Simulation summary

## ScTaNb2Mn2 (No. 44), (001) biaxial strain, ε_∥ = -3%, ε_⊥ = 0
SevenNet-0 (machine-learned potential) results
E_strain: 37.71 meV atom⁻¹
average in-plane normal stress (+ tensile, − compressive): -12.98 GPa

## MgPdF4 (No. 65), biaxially strained by -1% in the (010) plane
PET-MAD-S 1.6 (machine-learned potential) results
E_strain: 1.338 meV atom⁻¹
average in-plane normal stress (+ tensile, − compressive): -1.701 GPa

## ordered Sn0.5Ge0.5 (No. 186), (11-20) biaxial strain, ε_∥ = +2.4%, ε_⊥ = 0
PBE results
E_strain: 11.63 meV atom⁻¹
average in-plane normal stress (+ tensile, − compressive): 2.432 GPa

## SnPb2SeTe2 (No. 164), uniaxial strain ∥ [11-20]: +2.4%
SevenNet-0 (machine-learned potential) results
E_strain: 2.403 meV atom⁻¹
uniaxial stress (+ tensile, − compressive): 0.951 GPa

## HfS2 (hafnium disulfide) (No. 227), biaxially strained by -1% in the (111) plane
PET-MAD-S 1.6+D3(BJ) (machine-learned potential) results
E_strain: 1.619 meV atom⁻¹
average in-plane normal stress (+ tensile, − compressive): -1.184 GPa

## InGaN2 (P3m1), -1.2% uniaxial strain along [1-100]
PBE results
E_strain: 1.211 meV atom⁻¹
uniaxial stress (+ tensile, − compressive): -2.229 GPa

## ordered W0.5Mo0.5 (No. 67), biaxially strained by +3% in the (100) plane
CHGNet 0.3.0 (machine-learned potential) results
E_strain: 20.98 meV atom⁻¹
average in-plane normal stress (+ tensile, − compressive): 6.388 GPa

## ordered Sn0.125Si0.875C (No. 156), -3% uniaxial deformation along [0001], cell otherwise fixed
PBEsol results
E_strain: 16.51 meV atom⁻¹
uniaxial stress (+ tensile, − compressive): -16.34 GPa

## Co9Ag2Cu (No. 6), shear strain of +1.5% between the [100] and [010] directions
PET-OMat-S (machine-learned potential) results
E_strain: 0.546 meV atom⁻¹
shearing stress (τ): 0.951 GPa

## AuCuSn2 (No. 164), biaxially strained by +1.6% in the (0001) plane
PET-MAD-S 1.6 (machine-learned potential) results
E_strain: 4.592 meV atom⁻¹
average in-plane normal stress (+ tensile, − compressive): 2.204 GPa

## InAl2As3 (P3m1), +2.4% uniaxial strain along [0001], other dimensions held
SevenNet-l3i5 (machine-learned potential) results
E_strain: 4.754 meV atom⁻¹
uniaxial stress (+ tensile, − compressive): 2.430 GPa

## PbZnO2 (P4mm), +2.4% uniaxial strain along [110]
rVV10 results
remark: doubtful: it includes the strain energy of another functional's geometry
E_strain: 0.585 meV atom⁻¹

## Ba2TiSnO6 (No. 225), biaxially strained by +1.2% in the (001) plane
PET-OMat-S (machine-learned potential) results
E_strain: 3.260 meV atom⁻¹
average in-plane normal stress (+ tensile, − compressive): 3.098 GPa

## GeS2 (P42/nmc), -4.5% biaxial strain in the (001) plane
PBE+D3(BJ) results
E_strain: 40.84 meV atom⁻¹
average in-plane normal stress (+ tensile, − compressive): -7.054 GPa

## Sb3GaSe4Te2, 2D form, both in-plane lattice constants changed by +0.5%
PET-MAD-S 1.6 (machine-learned potential) results
E_strain: 0.217 meV atom⁻¹
avg. in-plane σ_2D (tension > 0): 0.267 N/m

## Sn2CSi5 (Cmm2), -2.25% uniaxial strain along [010], other dimensions held
PBEsol results
E_strain: 4.938 meV atom⁻¹
uniaxial stress (+ tensile, − compressive): -3.488 GPa